Simulation summary

the reaction Al(N(CH3)2)3* + Ni(tmeda)Cl2* → Al(N(CH3)2)3Cl* + Ni(tmeda)Cl* on Al-terminated Ni2Al3(10-11) (tmeda: tetramethylethylenediamine) was studied in harmonic transition-state theory on rev-vdW-DF2 (remark: this method missed its lab check on barriers; only an estimate, as no saddle converged), where its log10 of the forward rate constant in s⁻¹ at 200 °C, per site at unit coverages equals -35.4, its log10 of the forward rate constant in s⁻¹ at 300 °C, per site at unit coverages equals -27.3, its log10 of the forward rate constant in s⁻¹ at 400 °C, per site at unit coverages equals -21.5 and its log₁₀(k_−1/s⁻¹), reverse step, per site with θ = 1 for each reacting adsorbate, T = 300 °C equals -26.7. Within ωB97M-V/SMD//B3LYP-D4, the aqueous cleavage of the Si-O bond of Si(OSiH3)2(SiH3)-OSiH3 (a cluster model of silicon's native oxide) by H3PO4 (3 further explicit waters, etchant at 1 mol/L, associative path) (remark: this method missed its lab check) is found to have a free energy of the pre-reaction complex with respect to the isolated reactants at 25 °C of 34.9 kJ mol⁻¹, a ΔG of TS1 for Si-O bond formation at 25 °C with respect to the separate reactants of 76.5 kJ mol⁻¹, a Gibbs free energy change for forming the intermediate adduct from the separated reactants at 25 °C of 75.8 kJ mol⁻¹ and a Gibbs free energy of the product complex relative to the separated reactants at 25 °C of 37.5 kJ mol⁻¹. The recoil ejection of Sn from the surface of adsorbate-free rutile SnO2(110) (kick along the outward normal to the Sn atom, which has 5 Sn-O bonds to the surface and lies 1.59 Å below the highest atom, 1.29 nm² cell at 0 K, one trajectory after a recoil of 16.08 eV) was studied in r²SCAN molecular dynamics, where its force on Sn at 89.61 fs (positive back toward the surface) equals 3.01 eV/Å, its force on Sn at 110.61 fs (positive back toward the surface) equals 1.44 eV/Å and its force on Sn at 134.61 fs (positive back toward the surface) equals 0.83 eV/Å. Within r2SCAN, HfO2 with the monoclinic P21/c structure and dual cation substitution by Sr (6.25%) and Nb (12.5%) (stress-free, one quasi-random Hf26Nb4Sr2O64 cell) (remark: not checked against measurements) is found to have an average high-frequency dielectric constant ε∞ of 4.71.